* bulk Janus 3R-MoSeS: r²SCAN+rVV10 E_f -0.87 eV atom⁻¹
* LaAgO2 [P63/mmc], (10-10) surface, ending in AgO2 over 2 La, from the bulk band edges: HSE ionization energy 6.09 eV
* brannerite-type ZnV₂O₆, oxygen monovacancy, site 4i at 0.31 0 0.43, in the growth that favours it most: r²SCAN with HSE06 band edges (remark: further charges may be stable) E_form at the VBM (q = +2) -3.60 eV, E_form at the VBM (q = +1) -1.39 eV
* lakargiite (CaZrO₃), aluminum atom occupying a zirconium lattice site: r²SCAN with HSE06 band edges (remark: further charges may be stable) number of unpaired electrons in the +3 charge state 0.00, number of unpaired electrons in the 0 charge state 1, number of unpaired electrons in the -1 charge state 0.00
* Mg(OH)2 [P-3m1]: r²SCAN+rVV10 exfoliation energy per unit area 35.2 meV/Å^2, layer exfoliation energy (ΔE_exf) 60 meV per atom, ionization potential (IP) of the isolated layer 4.80 eV, depth of the monolayer conduction band minimum below the vacuum level 0.74 eV, layer thickness between outermost atomic planes 3.97 angstrom
* AgCdGaTe3 [Cm], (001) surface, ending in Te over Cd and, on the other side, ending in Ag over Te: r²SCAN+rVV10 average surface formation energy 0.48 J/m2, mean tensile surface stress τ (in-plane average) 0.0 N/m
* Ag1 In1 Te4 Zn2 [I4̄2m], fluorine atom occupying a tellurium lattice site: HSE charge-state transition level (+/-) referenced to the VBM 0.92 eV, charge-state transition level (+/-) under the CBM 0.61 eV
* wurtzite ZnO [P63mc], Al on Zn's site next to N on O's site: HSE complex binding energy for Al_Zn• + N_O× → (Al_Zn-N_O)• (positive = bound) -0.08 eV, complex binding energy for Al_Zn• + N_O′ → (Al_Zn-N_O)× (positive = bound) 0.70 eV
* cubic Sc₂O₃ [Ia3̄], scandium monovacancy, site 8a at 0 0 0, in the growth that favours it most: r²SCAN with HSE06 band edges E_form at the VBM (q = +2) 4.59 eV, E_form at the VBM (q = +1) 5.44 eV, E_form at the VBM (q = 0) 6.58 eV, E_form at the VBM (q = -2) 8.95 eV, E_form at the VBM (q = -3) 10.66 eV
* CdSO₄·H₂O [P2₁/c], lithium atom occupying a cadmium lattice site: HSE (remark: further charges may be stable) charge-state transition level (0/-) referenced to the VBM 0.67 eV, charge-state transition level (0/-) under the CBM 4.96 eV
* Ca1 Ir1 Zn3 (1 1 0) [P4/nmm], outermost layer half a layer of CaZn, subsurface IrZn₂: r²SCAN surface formation energy 0.75 J/m2
* Hf2 Pd1 Sb3 (1 0 0) [P4̄m2], outermost layer HfPdSb, subsurface HfSb₂ and, on the other side, outermost layer HfSb₂, subsurface HfPdSb: r²SCAN average surface formation energy 1.28 J/m2, mean tensile surface stress τ (in-plane average) 0.5 N/m
* Br1 K1, bromine vacancy hopping, rock-salt, +1 charge state: CCSD(T) embedded in RPA+ migration barrier for a nearest-neighbor hop of 4.67 Å 0.72 eV
* Ag1 P15 (1 1̄ 0) [P1̄], outermost layer AgP₃, subsurface 2 P: r²SCAN+rVV10 scalar surface stress ½ Tr f (positive if tensile) -0.3 N/m
* Mn2GeS4 [Pnma], (100) surface, ending in Mn over 2 S, from the bulk band edges: r²SCAN EA 4.82 eV
* Cs1 S2 Tb1 (101̄4) [R3̄m], outermost layer S, subsurface CsTb, from the bulk band edges: HSE (remark: 4f levels left out) ionization energy 4.99 eV
* Co1 Si3 Y3 (0 0 1) [C2/m], outermost layer Y, subsurface Co: r²SCAN WF 2.77 eV
* La2 Mo1 N4 (0 1 1) [P2₁/c], outermost layer N, subsurface N and LaN: r²SCAN surface formation energy 1.08 J/m2
* Ca2AlMoO6 [P21/c], (001) surface, ending in Ca2O2 over 2 O, from the bulk band edges: HSE EA 1.61 eV
* GaP₀.₉₃₃N₀.₀₆₇ [P6₃mc], chemically disordered alloy: r²SCAN mixing energy per atom (ΔE_mix) 42.8 meV per atom, interaction parameter Ω 1.377 eV per shared site, ρ 4.23 g cm⁻³, relative volume deviation from Vegard's law -0.1 %
* C1 Hf2 N1 (0001) [R3̄m], outermost layer half a layer of N, subsurface Hf: r²SCAN scalar surface stress ½ Tr f (positive if tensile) -1.0 N/m
* Ag1 As2 O8 Sr2 (0 0 1) [C2/m], outermost layer O, subsurface O and Sr: r²SCAN sphere-integrated magnetisation of the outermost silver atoms 0.45 μ_B
* Ag1 Si1 Sm1 (101̄0) [P6̄2m], outermost layer Ag, subsurface Si: r²SCAN WF 3.88 eV
* α-SnSe [Pnma], In on Sn's site, in the growth that favours it most: r²SCAN+rVV10 with HSE06 band edges E_form at the VBM (q = +1) 0.40 eV, E_form at the VBM (q = 0) 0.66 eV, E_form at the VBM (q = -1) 0.99 eV